* Tl2CrF6 in P-3m1: PBEsol isotropic aggregate VS 1.107 km/s, elastic-constant Debye temperature TD 149.0 K